According to HSE06 on r²SCAN geometries, the O atom (of those within 4 Å) whose 1s level changes most at an O vacancy (charge 0) in a-InGaO (In:Ga = 3:1) (remark: such values missed their lab check; a learned potential made the glass; some sites may ionize in a larger cell; some sites aren't minima in HSE06; some sites include a lasting rearrangement of the glass) has a mean absolute nuclear quadrupole coupling constant C_Q of oxygen-17 across the 3 sites bonded to 3 indium and 1 gallium neighbours of 2.23 MHz, a ⟨abs(C_Q)⟩ of ¹⁷O over 5 sites bonded to 4 In of 2.26 MHz and a mean absolute nuclear quadrupole coupling constant C_Q of oxygen-17 across the 3 sites bonded to 1 indium and 2 gallium neighbours of 5.00 MHz.
At the HSE06 on r²SCAN geometries level, the O atom (of those within 4 Å) whose 1s level changes most at interstitial H (charge -1) in a-GaZnO (Ga:Zn = 2:1) (remark: such values missed their lab check; a learned potential made the glass; some sites include a lasting rearrangement of the glass; most sites probably have a lower form) shows a ⟨abs(C_Q)⟩ of ¹⁷O over 7 sites bonded to 3 Ga of 5.47 MHz and a mean absolute nuclear quadrupole coupling constant C_Q of oxygen-17 across the 4 sites bonded to 1 gallium and 2 zinc neighbours of 4.72 MHz.